Calculated properties

When NaMgScBr6 in P-31c is calculated with r2SCAN with spin–orbit coupling, the valence spin splitting is 0.00 meV, the valence spin splitting coefficient α is 0.00 eV Å, the conduction spin splitting is 0.00 meV and the conduction spin splitting coefficient α is 0.00 eV Å. When CeCoSb₂ in P4/nmm is calculated with r2SCAN meta-GGA, the width of hyperbolic range is 0.00 eV and the mean interband ε2 from 800 to 2500 nm is 33. We ran r2SCAN meta-GGA on Ca₄Ag₃Al in Pmm2 and found that its states at the Fermi level per eV per atom of its element (Ca 3d) is 0.55, its states at the Fermi level per eV per atom of its element (Ag 4d) is 0.033 and its states at the Fermi level per eV per atom of its element (Al 3p) is 1.17. When CuInZrSe₂S in Cmcm is calculated with r2SCAN meta-GGA, the electrons per atom (filled shells, Cu 3d) is 9.7, the band centre from the valence band top (filled shells, Cu 3d) is -2.72 eV, the electrons per atom (filled shells, In 5s) is 1.8, the band centre from the valence band top (filled shells, In 5s) is -3.47 eV, the electrons per atom (filled shells, In 5p) is 1.0 and the electrons per atom (filled shells, Zr 4d) is 2.8. When Au₆Zn₅Al in C2/m is calculated with r2SCAN meta-GGA (remark: metallic, and in good metals electrons carry most of the heat), the bulk over shear modulus is 5.57, the longitudinal sound speed is 3.52 km/s, the transverse sound speed is 1.34 km/s, the mean sound speed is 1.52 km/s, the Debye temperature is 181 K and the minimum lattice thermal conductivity is 0.55 W/(m K). When monoclinic TmO(OH) is calculated with HSE06 hybrid DFT (remark: 4f levels left out), the calculated least direct gap is 5.82 eV. When Zr3AuP in Cmcm is calculated with r2SCAN meta-GGA, the colour CIELAB (L*) is 77, the colour CIELAB (a*) is 3, the colour CIELAB (b*) is 9 and the colour CIELAB (C*) is 9. We ran r2SCAN meta-GGA on Sr₂Rh₃Ge₂ in Pmma and found that its calculated band gap is 0.00 eV. We ran r2SCAN meta-GGA on Ca₃N₂ in Pbcn and found that its mean Bader basin volume (Ca) is 13.9 Å³ and its mean Bader basin volume (N) is 22.6 Å³. When CrMn₂Pt₉ in P4/mmm is calculated with r2SCAN meta-GGA, the electrons per atom (filled shells, Cr 3d) is 4.9, the band centre from the Fermi level (filled shells, Cr 3d) is -2.21 eV, the electrons per atom (filled shells, Mn 3d) is 5.5, the band centre from the Fermi level (filled shells, Mn 3d) is -2.92 eV, the electrons per atom (filled shells, Pt 5d) is 9.0 and the band centre from the Fermi level (filled shells, Pt 5d) is -3.56 eV. When Na₃Tl₂RuO₆ in C2/m is calculated with r2SCAN meta-GGA, the states at the Fermi level per eV per atom of its element (Tl 6s) is 0.036, the states at the Fermi level per eV per atom of its element (Tl 6p) is 0.042, the states at the Fermi level per eV per atom of its element (Ru 4d) is 1.64 and the states at the Fermi level per eV per atom of its element (O 2p) is 0.11. We ran r2SCAN meta-GGA on MnRh₃In₂ in P3̄m1 and found that its reflectance (450 nm) is 46 %, its reflectance (550 nm) is 50 %, its reflectance (633 nm) is 52 % and its reflectance (650 nm) is 52 %. We ran r2SCAN meta-GGA on La₂CuAg₃ in Fmmm and found that its volume is 23.9 Å³ per atom. We ran r2SCAN shifted to the HSE06 gap on Na₃EuTi₂Nb₂O₁₂ in P1 and found that its onset of direct absorption at 1 per μm is 3.19 eV, its calculated onset above band gap is 0.15 eV, its onset of direct absorption at 10 per μm is 5.85 eV, its direct absorption at 589 nm is 0.00 per μm and its efficiency of an ideal solar cell 0.5 μm thick by direct absorption is 3.0 %. We ran HSE06 hybrid DFT on CuBeF5 in C2/c and found that its calculated least direct gap is 3.90 eV. When C12H13CdCl2N5 in P-1 is calculated with r2SCAN+rVV10, the electrons per atom (filled shells, Cd 4d) is 10, the band centre from the valence band top (filled shells, Cd 4d) is -6.72 eV, the electrons per atom (filled shells, C 2p) is 2.8, the band centre from the valence band top (filled shells, C 2p) is -4.86 eV, the electrons per atom (filled shells, N 2p) is 3.2 and the band centre from the valence band top (filled shells, N 2p) is -4.89 eV. When Ba3IrO6 in Fm-3m is calculated with r2SCAN meta-GGA, the density is 6.82 g/cm³. We ran r2SCAN meta-GGA on ZnS in P6₃mc and found that its electrons per atom (filled shells, Zn 3d) is 10, its band centre from the valence band top (filled shells, Zn 3d) is -6.13 eV, its electrons per atom (filled shells, S 3p) is 5.2 and its band centre from the valence band top (filled shells, S 3p) is -2.62 eV. We ran r2SCAN meta-GGA on V₄Mo₂Ru₃ in P3̄m1 and found that its permittivity at 633 nm (ε1) is -4.5 and its permittivity at 633 nm (ε2) is 37. We ran r2SCAN meta-GGA on SrCaMg₂In₄ in R3̄m and found that its mean Bader charge (Sr) is 1.37 e, its mean Bader charge (Ca) is 1.32 e, its mean Bader charge (Mg) is 1.41 e and its mean Bader charge (In) is -1.38 e. When V₂Pd₃Au₂ in P1̄ is calculated with r2SCAN meta-GGA, the electrons per atom (filled shells, V 3d) is 3.8, the band centre from the Fermi level (filled shells, V 3d) is -1.70 eV, the electrons per atom (filled shells, Pd 4d) is 9.3, the band centre from the Fermi level (filled shells, Pd 4d) is -3.08 eV, the electrons per atom (filled shells, Au 5d) is 9.7 and the band centre from the Fermi level (filled shells, Au 5d) is -4.63 eV. We ran r2SCAN meta-GGA on Hf₃N in R3̄c and found that its quadrupole coupling size (N) is 0.132 MHz and its highest NQR line (N) is 0.099 MHz. We ran r2SCAN+rVV10 on La₃BiS₂ in P3̄m1 and found that its permittivity at 633 nm (ε1) is 2.3 and its permittivity at 633 nm (ε2) is 4.7. We ran r2SCAN+rVV10 on AmOBr₃ in C2/m and found that its sizes of spin moments (with spin-orbit coupling, Am) is 4.35 μB, its sizes of spin moments (with spin-orbit coupling, O) is 0.23 μB and its net spin moment (with spin-orbit coupling) is 3.91 μB per formula unit.